DFT results

In experiments on GaSe (phase not stated), the band gap is 2.03 eV. r2SCAN+rVV10 predicts that GaSe (P42/ncm) has a calculated E_g of 1.73 eV. HSE gives orthorhombic LaSbO3 (Pnma) a calculated E_g of 0.94 eV. r2SCAN+rVV10 predicts that hexagonal Pt2InSb (P-6m2) has a calculated E_g of 0.00 eV. HSE gives trigonal K2NaLiNb4O8 (P-3m1) a calculated E_g of 2.23 eV. HSE gives Br2O3 (P-1) a calculated E_g of 2.32 eV. r²SCAN predicts that tetragonal K3Tc2O4F3 (I4/mmm) has a calculated E_g of 0.49 eV. DD-r2SCANH with spin-orbit coupling predicts that tetragonal BaC2 (I4/mcm) has a calculated E_g of 3.89 eV. HSE gives monoclinic CrGeO3(OH) (Cc) a calculated E_g of 4.06 eV.